Calculated properties

When ordered AlSb0.75P0.25 (P-43m) is calculated with PBEsol, the mean electron effective mass is 0.20 m_e.

When ZrGeSi2O8 (C2/m) is calculated with PBEsol, the mean electron effective mass is 0.83 m_e.

We ran rSCAN on Li6AsPO8 (P23) and found that its mean electron effective mass is 0.67 m_e.

When BaCaHf2O6 (Pm) (+2.25% uniaxial strain along [010]) is calculated with PBEsol, the mean electron effective mass is 0.55 m_e.

We ran r2SCAN on Li2BiAsF12 (P-1) (+1.6% biaxial strain in the (001) plane) and found that its mean electron effective mass is 1.98 m_e.

When ordered Ba0.5Sr0.5HfO3 (Pmm2) ((100) in-plane biaxial strain of +3%) is calculated with PBEsol, the mean electron effective mass is 0.57 m_e.

We ran PBEsol on zinc-blende CdS (F-43m) and found that its mean electron effective mass is 0.11 m_e. Experimentally, CdS (phase not stated) has an electron mass of 0.21 m_e (weighted average over directions).

We ran PBE on SrPbSnTiO6 (I-4) ((100) in-plane biaxial strain of +0.75%) (remark: doubtful) and found that its mean electron effective mass is 0.60 m_e.

We ran r2SCAN on TiSiO4 (C2) (remark: doubtful) and found that its mean electron effective mass is 6.44 m_e.

We ran r2SCAN on LuSiGeTaO8 (I-4m2) and found that its mean electron effective mass is 1.80 m_e.

We ran GLLB-SC on ordered Sn0.25Si0.75O2 (Cmmm) and found that its mean electron effective mass is 0.41 m_e.

We ran GLLB-SC on SnGe2N4 (R3m) (+3.6% [1-100]/[11-20] shear strain) and found that its mean electron effective mass is 0.16 m_e.

We ran r2SCAN on BaPbZr2O6 (P4/mmm) and found that its mean electron effective mass is 0.89 m_e.

When NaAsF6 (R-3) is calculated with r²SCAN+rVV10+SOC, the mean electron effective mass is 0.77 m_e.

When cubic K3Sb (Fm-3m) (at 1 GPa) is calculated with LDA, the mean electron effective mass is 0.14 m_e.

When NaTlZn2F6 (Pmm2) (at 2.5 GPa) is calculated with PBE, the mean electron effective mass is 0.61 m_e.

When La4Zr3O12 (R-3) (+1% biaxial strain in the (0001) plane, other dimensions held) is calculated with SCAN, the mean electron effective mass is 1.72 m_e.

When InGaAlP3 (Cm) ((100) in-plane biaxial strain of +0.75%) is calculated with PBE, the mean electron effective mass is 0.11 m_e.

When MgInAlO4 (Imma) ((001) in-plane biaxial strain of -1.5%) is calculated with PBEsol, the mean electron effective mass is 0.30 m_e.

When chalcopyrite MgSiP2 (I-42d) is calculated with LDA, the mean electron effective mass is 0.35 m_e.

When Zr2HfGeO8 (Cm) (keeping the Zr2TiGeO8 lattice) is calculated with GLLB-SC, the mean electron effective mass is 0.95 m_e.

When PbSe2O5 (P2_1/c) is calculated with r2SCAN (remark: doubtful), the mean electron effective mass is 1.68 m_e.

When Sc2GaIn3N6 (Cm) is calculated with PBEsol, the mean electron effective mass is 0.18 m_e.

We ran PBE on ordered Mg2Sn0.5Si0.5O4 (P2/m) (at 6 GPa) and found that its mean electron effective mass is 0.36 m_e.